Calculated properties

Mg3ZnGa4 [C2/m]
functional: r2SCAN
ρλ along the worst axis: 14.2 ×10⁻¹⁶ Ω m²